Simulation summary

At the LDA level, Hf₀.₅Zr₀.₅O₂ (polar orthorhombic, Pca2_1) co-doped with Al on 3.12% and Gd on 3.12% of cation sites, with charge-compensating vacancies on 1.56% of the O sublattice (stress-free, one quasi-random Hf15Zr15AlGdO63 cell, single domain, axis 1 the long one and 3 along the polarization as counted from fluorite) (remark: not checked against measurements) shows an elastic stiffness constant C11 of 372 GPa, an elastic stiffness constant C22 of 390 GPa, an elastic stiffness constant C33 of 383 GPa, an elastic stiffness constant C23 of 134 GPa, an elastic stiffness constant C13 of 122 GPa and an elastic stiffness constant C12 of 153 GPa.
According to PBEsol, polar orthorhombic (Pca21) HfO2 with Y on 6.25% of the cation sites, Ce on 3.12% of the cation sites and compensating vacancies on 1.56% of the O sites (stress-free, one quasi-random Hf29Y2CeO63 cell, single domain, axis 1 the long one and 3 along the polarization as counted from fluorite) (remark: not checked against measurements) has an elastic stiffness constant C11 of 365 GPa, an elastic stiffness constant C22 of 377 GPa, an elastic stiffness constant C33 of 375 GPa, an elastic stiffness constant C23 of 127 GPa, an elastic stiffness constant C13 of 119 GPa and an elastic stiffness constant C12 of 146 GPa.